DFT results

With HSE06 hybrid DFT, we obtain for Tb3GaTe2 (space group C2/m) (temperature: 300) (remark: without scattering by electrons; metallic, and in good metals electrons carry most of the heat; the lattice part leaves out scattering by electrons, so may be too high) a maximum directional lattice thermal conductivity κ_lat at T = 300 K (BTE with HSE06 force constants) of 9.15 W m-1 K-1, a direction-averaged LTC in the isotopically pure limit at 300 K (phonon BTE at the HSE06 level) of 8.46 W m-1 K-1, a lattice thermal conductivity κ_a at 300 K (Boltzmann transport, HSE06 hybrid functional) of 9.07 W m-1 K-1, a lattice thermal conductivity along the b axis at 300 K from the Boltzmann transport equation with HSE06 of 7.73 W m-1 K-1 and a lattice thermal conductivity along the c axis at 300 K (BTE, HSE06) of 8.56 W m-1 K-1.
Calculations on chalcopyrite MgSnP2 with AMSET without the carriers' screening of phonons (r2SCAN's bands fitted to HSE06's, with spin-orbit coupling) yield a fraction of hole scattering due to polar phonons in the pure crystal at 900 K of 86 %, a p-type power factor anisotropy at 900 K (AMSET, best-axis peak over worst-axis value at the same doping) of 1.1, a maximum p-type power factor along the best axis at 900 K from AMSET of 31.4 μW/(cm K²), a hole conductivity σ_p from AMSET (10¹⁹ holes/cm³, 900 K) of 20 S/cm and an AMSET carrier mobility at a p-type doping level of 10¹⁹ cm⁻³ and T = 900 K of 13 cm² V⁻¹ s⁻¹.
With r2SCAN meta-GGA, we obtain for Ga2Al2GeO8 (space group C2/m) an average volume per atom of 10.2 A^3/atom.
With r2SCAN meta-GGA, we obtain for MnFe4Ga (10-10) (space group P3m1) a surface energy γ of 2.00 J/m^2.
Calculations on CaBi2O(BO3)2 (space group P63/m) with r2SCAN+rVV10 yield a calculated bandgap of 3.44 eV.
Calculations on Ti3Sn7O20 (space group Cmmm) with Boltzmann equation in r2SCAN yield a relative coherence contribution to the lattice thermal conductivity at 300 K (BTE, r2SCAN) of 5.15 %, a max-to-min anisotropy ratio of the phonon thermal conductivity at 300 K from r²SCAN BTE calculations of 1.28, a lowest directional κ_L at 300 K (r2SCAN, phonon BTE) of 14.57 W m-1 K-1, a ⟨Γ/ω⟩ (phonon BTE, r2SCAN, 300 K) of 1.45 % and a lattice thermal conductivity (κ_xx + κ_yy + κ_zz)/3 at 300 K in r2SCAN of 16.2 W m-1 K-1.
Calculations on Na4Sr2MgSi2N6 (space group C2/m) with Boltzmann equation in r2SCAN yield a relative coherence contribution to the lattice thermal conductivity at 300 K (BTE, r2SCAN) of 10.00 %, a max-to-min anisotropy ratio of the phonon thermal conductivity at 300 K from r²SCAN BTE calculations of 2.29, a lowest directional κ_L at 300 K (r2SCAN, phonon BTE) of 3.06 W m-1 K-1, a r2SCAN average phonon linewidth-to-frequency ratio at 300 K of 3.0 % and a lattice thermal conductivity (κ_xx + κ_yy + κ_zz)/3 at 300 K in r2SCAN of 4.58 W m-1 K-1.
Calculations on SbSeBr (space group Pnma) with rev-vdW-DF2 yield a magnetic moment of 0.00 μ_B/atom.
With r2SCAN meta-GGA, we obtain for NaEuIrH6 (space group F-43m) a K_0 of 43 GPa.
Calculations on AuI2 (space group P-1) with r2SCAN+rVV10 yield a formation energy per atom of -0.03 eV per atom.
Calculations on MnFe2Ga3 (space group P4/mmm) with r2SCAN meta-GGA yield a magnetic moment of 0.00 μ_B/atom.
With r2SCAN+rVV10, we obtain for Al4Sb3As (space group I-42m) a κ_L along a at 300 K (BTE, r2SCAN) of 41.14 W m-1 K-1, a BTE-calculated b-direction phonon thermal conductivity κ_ph at 300 K in r2SCAN of 41.14 W m-1 K-1, a lattice contribution to the c-axis thermal conductivity at 300 K from Boltzmann transport theory at the r2SCAN level of 36.36 W m-1 K-1, a κ-weighted median phonon MFP (r2SCAN, BTE, 300 K) of 370.1 nm, a directionally averaged lattice thermal conductivity κ_l at 300 K for a monoisotopic composition (Peierls–Boltzmann equation, r2SCAN) of 40.53 W m-1 K-1 and a fractional four-phonon contribution to the inverse lifetime of heat-carrying phonons at 300 K from Boltzmann transport theory at the r2SCAN level of 16.0 %.